Simulation summary

Calculations on the (110) face of aluminium antimonide (AlSb) (slab thickness = 19.8 Å) with HSE06 yield an electron affinity χ of 3.93 eV. When the (110) surface of AlSb (F-43m) is measured, the electron affinity is 3.65 eV (single crystal, (110) face, photoelectric threshold minus gap).

With LDA, we obtain for a sheet of HfSSe (space group #164) (4L) an electron affinity χ of 5.45 eV.